First-principles data

| Compound | Symmetry | Case | Theory | Result |
|---|---|---|---|---|
| delafossite copper indium oxide | R-3m | applied [0001]–[11-20] shear of +2.25% | vdW-DF-cx | calculated bandgap 0.45 eV |
| orthorhombic Ba2RhPdSn4 | Amm2 | under biaxial strain of +3% in the (100) plane | SevenNet-0 (machine-learned potential) | strain energy 5.290 meV atom⁻¹; avg. in-plane stress (+ = tension) 1.015 GPa |
| orthorhombic Nb2Rh | Fmmm | - | PET-OMat-S (machine-learned potential) | ΔHf -0.22 eV/atom |
| trigonal Hg2Cd4S3Se3 | P3m1 | under an applied pressure of 3 GPa | MS2 | calculated smallest direct gap 0.432 eV |
| monoclinic Cs2PbZn2S4 | C2/m | - | GGA-PBEsol | ΔHf -0.91 eV/atom |
| tetragonal TiTaRu2Al4 | P4mm | - | r²SCAN | ΔHf -0.38 eV/atom |
| tetragonal Ba2Cu2AsSbF2 | P4mm | +2.4% biaxial (001) strain at constant perpendicular cell length | r²SCAN | density of states within about 0.2 eV of the Fermi energy 0.356 states/eV per atom; avg. in-plane stress (+ = tension) 3.024 GPa |
| orthorhombic ordered Sc0.5Ga0.5YN2 | Cmmm | - | r²SCAN | calculated bandgap 1.04 eV |